Li3BaGe2 (C2/m) was studied in DFT (r2SCAN), where its E_f equals -0.45 eV atom⁻¹.

Li2NiO3 (C2/m) was studied in r2SCAN+U+rVV10, where its E_f equals -1.60 eV atom⁻¹.

Mg7In2 (C2/m) was studied in DFT (r2SCAN), where its E_f equals -0.08 eV atom⁻¹.

Within DFT (r2SCAN), Sr2Rh2Cu (Immm) is found to have an E_f of -0.22 eV atom⁻¹.